Computed values

VNiPt6 (space group P4/mmm, no. 123)
functional: r²SCAN
formation energy: -0.34 eV per atom

La5In2Sn (space group I4/mcm, no. 140)
functional: r²SCAN
formation energy: -0.64 eV per atom

C13H14FIN2 (space group P-1, no. 2)
functional: r2SCAN+rVV10
formation energy: -0.09 eV per atom

Ce3Pr2TbN6 (space group C2/m, no. 12)
functional: r²SCAN
formation energy: -1.68 eV per atom

Y4Si2C (space group C2/m, no. 12)
functional: r²SCAN
formation energy: -0.66 eV per atom

La2Cr2C2N (space group C2/m, no. 12)
functional: r²SCAN
formation energy: -0.49 eV per atom

C16H20O3S (space group Cc, no. 9)
functional: r2SCAN+rVV10
formation energy: -0.22 eV per atom

ordered Cs1.5K0.5CdCl4 (space group P-3m1, no. 164)
functional: r2SCAN+rVV10
formation energy: -1.92 eV per atom

Ba2Au4Ga3Sb (space group P-4m2, no. 115)
functional: r²SCAN
formation energy: -0.63 eV per atom

Na2MgPaS4 (space group P2/m, no. 10)
functional: r²SCAN
formation energy: -1.70 eV per atom

Mn2GeCl6 (space group C2/m, no. 12)
functional: r2SCAN+U+rVV10
formation energy: -1.33 eV per atom

LaCu3Si (space group I4mm, no. 107)
functional: r²SCAN
formation energy: -0.35 eV per atom

Cu3Se8 (space group R-3)
functional: r²SCAN
formation energy: -0.04 eV per atom

C3H9Cl3GaSb (space group Pnma, no. 62)
functional: r2SCAN+rVV10
formation energy: -0.44 eV per atom

C4H8O2 (space group P-1, no. 2)
functional: r2SCAN+rVV10
formation energy: -0.42 eV per atom

Na2UHfN4 (space group P2/m, no. 10)
functional: r²SCAN
formation energy: -1.31 eV per atom